First-principles data

Compound  System  Method  Result
polar orthorhombic HfO<sub>2</sub> (space group 29) with cation-site Fe at 6.25% and compensating O vacancies on 1.56% of the O sublattice  stress-free, Hf<sub>30</sub>Fe<sub>2</sub>O<sub>63</sub> SQS supercell, one configuration  r2SCAN+rVV10  ECN of Fe 5.4; mean bond length of iron atoms 2.044 Å; ECN of Hf 6.7; mean bond length of hafnium atoms 2.126 Å; ECN of O 3.4; mean bond length of oxygen atoms 2.121 Å
tetragonal P42/nmc ZrO<sub>2</sub> with Fe substituting 6.25% of the cation sites and charge-compensating vacancies on 1.56% of the O sites  stress-free, Zr<sub>30</sub>Fe<sub>2</sub>O<sub>63</sub> SQS supercell, one configuration  r2SCAN+rVV10  ECN of Fe 4.2; mean bond length of iron atoms 1.950 Å; ECN of Zr 6.7; mean bond length of zirconium atoms 2.152 Å; ECN of O 3.3; mean bond length of oxygen atoms 2.140 Å